Calculated properties

According to r2SCAN+D3(BJ)+SOC, Al4Sb3N (space group Cm) (remark: doubtful: it includes the strain energy of another functional's geometry) has an E_mix (ref. AlN and AlSb, both P63mc) of 422.9 meV per atom.